crystal; space group; case; method; remark; result
the reaction Al(C2H5)(Cp)* → Al(C2H5)* + (Cp)* on Al-terminated Ni2Al3(10-11); -; -; harmonic transition-state theory on RPBE//rev-vdW-DF2; "an adsorbate's ring lies on the surface, and has nearly left its metal; the saddle has no imaginary mode on a rigid slab"; "log10 of the forward rate coefficient in s⁻¹ at 200 °C 12.8; log10 of the forward rate coefficient in s⁻¹ at 300 °C 12.8; log10 of the forward rate coefficient in s⁻¹ at 400 °C 12.8"
SiH2(NEt2)2 adsorbed on W(110), with half a layer of O in threefold hollows (2×1); -; 0.59 intact molecules per nm²; r²SCAN+rVV10; at best metastable, as a reacted form is lower in r2SCAN+rVV10; "shortest bond length between an Si atom of the adsorbate and an W atom of the surface 2.57 Å; shortest bond length between an H atom of the adsorbate and an W atom of the surface 1.85 Å; largest Si-H bond length change upon adsorption 0.235 Å; largest Si-N bond length change upon adsorption 0.043 Å; largest C-N bond length change upon adsorption 0.027 Å"
reaction AlH(CH3)2* → AlH(CH3)* + CH3* on Al-terminated γ-TiAl(110) precovered with 7.3 Br per nm²; -; periodic surface cell of 1.37 square nanometres; r²SCAN+rVV10//rev-vdW-DF2; "this method puts whole depositions too far uphill; the surface itself rearranges; the layer rearranges into a lower form than its reference; an adsorbed state may be short-lived; the layer has a lower arrangement that the search missed; may include a further rebuilding of the surface; the slab's lower magnetic state isn't used"; ΔE of reaction with adsorbates at infinite separation -0.35 eV
indium monoarsenide; -; substitutional Bi on the As site, electrically neutral; DFT (PBEsol); the host's gap nearly or wholly closes in this functional; isotropic on-site force constant of Bi 8.5 eV/Å²
wurtzite GaN; P63mc; Be on Ga's site next to Fe on Ga's site, charge -1, spin 5/2, about C1 symmetry, nucleus: Ga with 4 N at 1.94 to 1.96 Å, 3.21 Å from the atom with the most spin, mean of 2 alike; PBEsol on HSE06 geometries; -; "nuclear quadrupole coupling constant (NQCC) of gallium-69 2.49 MHz; spin density integrated over the atom's Voronoi cell 0.013 electrons"
hydroxylated monoclinic ZrO2(-111), with 4.5 bridging OH per nm²; -; "F atom (bonded to N; one of 3 alike) of intact adsorbed NF3, coverage 0.75 per nm²"; r²SCAN+rVV10; at best metastable, as a reacted form is lower; "d_F-N 1.38 Å; vertical offset Δz from the highest non-H atom of the pre-adsorption surface 1.6 Å"
hafnium(IV) silicate; I41/amd, tetragonal; La-Si pair (La_Hf–Si_Hf), most stable configuration of each charge state; r2SCAN meta-GGA; "the supercell may bias an open shell's anisotropy; not checked against measurements"; "lowest principal value of the elastic dipole tensor for q = -2, E_F = E_VBM (positive = expansive) 27.2 eV; intermediate principal double-force moment of the defect (elastic dipole, positive = expansive), charge -2, Fermi level at the top of the valence band 31.4 eV; maximum principal elastic dipole, charge -2, E_F − E_VBM = 0 (positive for expansion) 33.9 eV"
solid Ga2(C2H6NO)2(Et)4 (C2H6NO has SMILES NCC[O-]); -; molecular crystal, sp. gr. P21/c, Z(primitive) = 2, assumed isotypic with the Al analogue; r²SCAN+rVV10//rev-vdW-DF2; "the same calculation in rev-vdW-DF2 missed its lab check on differences between like compounds; melting and decomposition are ignored; the molecule's bonding changes as it leaves the crystal"; "base-10 logarithm of the vapor pressure in Pa at 25 °C -4.1; base-10 logarithm of the vapor pressure in Pa at 50 °C -2.4; base-10 logarithm of the vapor pressure in Pa at 100 °C 0.3; base-10 logarithm of the vapor pressure in Pa at 150 °C 2.3; temperature giving 1 Torr saturation vapor pressure over the solid 417 K"
Ge4SeS3; P-1, triclinic; substitutional P on the S site, ordered compound, not a random alloy, Wyckoff site 2i, 3 × Ge at d_avg = 2.44 Å; HSE06 hybrid DFT; "a charge may not be stable; not checked against measurements"; q_max (stable charge states) 1 e
aluminium nitride; -; B-C pair (B_Al–C_N), charge 0, spin 1/2, about C1 symmetry, nucleus: C with 1 B at 1.65 Å and 3 Al at 2.00 to 2.10 Å, part of the defect and with the most spin; DD-PBE0 on HSE06 geometries; -; "isotropic ¹³C hyperfine coupling constant 32.4 MHz; ¹³C anisotropic hyperfine parameter b (A∥ = a + 2b) 55.7 MHz; spin density integrated over the atom's Voronoi cell 0.619 electrons"
(CH3)3CNH2(ads) → (CH3)3CNH(ads) + H(ads) on Mo(110) at a CH2CHCH2 precoverage of 2.7 nm⁻²; -; periodic surface cell of 1.12 square nanometres; harmonic transition-state theory on r²SCAN+rVV10//rev-vdW-DF2; "the same calculation in rev-vdW-DF2 missed its lab check on clean surfaces' barriers; the barrier may be too high, as the path starts above the reactants' lowest state; any barrier to entering the layer is left out; may be too fast, as any rise to the separated fragments isn't counted"; log10 of the reactive uptake coefficient at 300 °C, excluding site blocking by the layer -2.7
Al3GaP4; P-43m, cubic; substitutional Er on the Ga site, ordered compound, μ_i set to the pure elements; HSE06 hybrid DFT; "the guest's 4f shell is frozen; not checked against measurements"; "formation energy for E_F in the middle of the band gap -0.44 eV; stable charge state q at midgap E_F 0.00 e; E_form at the VBM (q = 0) -0.44 eV"
tantalum monoarsenide; I41md, tetragonal; substrate-free layer, 2.34 nm thick, parallel to the (001) plane, 16 atomic planes, top and bottom surfaces differ, upper one terminated by Ta; r2SCAN meta-GGA; "this method missed its lab check on elements' work functions; the relaxation wasn't fully converged; magnetic here, unlike the bulk, perhaps spuriously"; work function Φ averaged over both faces 4.68 eV
the reaction Ni(PF3)* → Ni* + PF3* on Ni-terminated δ-Ni2Si(100) (axes b < a < c) precovered with 1.9 PF3 per nm²; -; 1.05 nm² cell; rev-vdW-DF2; -; "breaking Ni-P bond distance at the TS 2.16 Å; ν‡ (magnitude of the imaginary frequency, fixed slab) 88 cm⁻¹; net Bader charge on the adsorbate in the activated complex -0.12 e; ZPE correction to E_a,fwd -0.02 eV"
rock-salt TaC; Fm-3m; Zr migration by the vacancy mechanism, path: the lowest for long-range travel, on Ta's site, paired with a vacancy of Ta; DFT (PBEsol); not checked against measurements; E_mig 5.63 eV
clean Ge(100)-p(2×2) surface with asymmetric dimers; -; intact adsorbed CF3COOH, θ = 0.78 nm⁻²; r²SCAN on r²SCAN+rVV10 geometries; -; vacuum-level shift upon adsorption (vs. the adsorbate-free surface) 0.35 eV
Si–Si bond oxidation in SiH2F-SiH3 (Si cluster model) by aqueous ClO⁻; -; 3 more waters included explicitly, 1 mol dm⁻³ etchant, oxidation proceeds stepwise; LC-ωPBE-D3(BJ)/SMD//B3LYP-D4; "this method missed its lab check; the change with temperature is unreliable; rough, as its top isn't a saddle; only the oxidant's O transfer was searched, and its Cl transfer may be much faster"; common logarithm of the transition-state theory (TST) rate per bond per second in 1 molar etchant at 80 °C 4.1
cleavage of the Si–Si bond in the Si cluster model SiF3-SiH(SiH3)2 by aqueous F⁻; -; 3 additional explicit water molecules, 1 M etchant, associative mechanism; ωB97M-V/SMD//B3LYP-D4; this method missed its lab check; "gas-phase electronic energy term in the Gibbs free energy barrier ΔG‡ at 25 °C 53.1 kJ/mol; ΔΔG‡_solv (continuum model, 25 °C) -3.9 kJ/mol; zero-point energy contribution to the Gibbs free energy of activation at 25 °C -0.7 kJ/mol; thermal enthalpy contribution to ΔG‡ at 25 °C -5.5 kJ/mol; -TΔS term in the Gibbs free energy barrier at 25 °C 10.8 kJ/mol"
β-gallium sesquioxide; C2/m, monoclinic; Sn-Zn pair (Sn_Ga–Zn_Ga), charge +1, spin 1/2, on the Ga site with 4 O at a mean 1.84 Å and the Ga site with 6 O at a mean 2.00 Å, about Cs symmetry, nucleus: Sn with 6 O at 2.01 to 2.10 Å, part of the defect, 3.73 Å from the atom with the most spin; r²SCAN on HSE06 geometries; -; spin density integrated over the atom's Voronoi cell 0.000 electrons
gaseous BCl2(dmae); -; name: dichloro(2-dimethylaminoethoxy)borane; binary-encounter-Bethe (BEB) theory on G0W0 levels//ωB97X-D3(BJ); this method missed its lab check; σ_max (total electron-impact ionization) 23.7 Å²
encounter complex of RuH2(PF3)3 and SiH2Cl2 en route to the oxidative-addition product RuH2(SiH2Cl)Cl(PF3)3 in the gas phase; -; singlet spin state; PBE0-D3(BJ)//ωB97X-D3(BJ); not checked against measurements; H − H(separated reactants) at 298 K -123.6 kJ/mol
bare anatase TiO2(101); -; Cl atom (bonded to Cl) of intact adsorbed Cl2, coverage 0.86 per nm²; PBEsol ΔSCF on r²SCAN+rVV10 geometries; "its lab check passed, but had no case like this; less sure, as electrons probably drifted into a level that the hole pulls down"; BE(Cl 2p3/2) relative to E_vac of the surface prior to adsorption (single-line experimental calibration) 206.35 eV
LiNbO3-type lithium metatantalate; -; substitutional Cu on the Ta site, each chemical potential set to the energy per atom of the pure element; HSE06 hybrid DFT; "a hybrid suits this metal reservoir poorly; not checked against measurements"; "formation energy for E_F in the middle of the band gap 9.95 eV; stable charge state q at midgap E_F -3 e; E_form at the VBM (q = +4) 7.73 eV; E_form at the VBM (q = +3) 8.44 eV; E_form at the VBM (q = +2) 9.46 eV; E_form at the VBM (q = -2) 15.86 eV"
reaction of SiH2Cl2 with CH3C(O)OH to form SiHCl2OC(CH3)(O) and H2 in the gas phase; -; -; PW6B95-D3(BJ)//ωB97X-D3(BJ); the same calculation in ωB97M-V missed its lab check on activation energies; singlet TS enthalpy relative to isolated reactants (T = 298 K) 71.3 kJ/mol